Simulation summary

According to rev-vdW-DF2, trigonal ordered Ge<sub>0.25</sub>Si<sub>0.75</sub> (P3m1, no. 156) has a calculated electronic band gap of 0.31 eV.
At the DFT (r2SCAN) level, NbSi2C3 (P3m1) (on the lattice of TiSi2C3) (remark: doubtful: the average over energy may be far from the value at the Fermi level itself, and can even change the other way) shows a density of states within about 0.4 eV of the Fermi energy of 0.256 states/eV per atom.
According to DFT-PBE, trigonal NbMoS<sub>2</sub>Se<sub>2</sub> (P3m1, no. 156) (remark: doubtful: it includes the strain energy of another functional's geometry) has a ΔH<sub>f</sub> of -0.84 eV/atom.
According to PET-OMat-S (machine-learned potential), Fe3CoPt8 (P2/m) (remark: not the ground state) has a bulk elastic modulus of 187 GPa.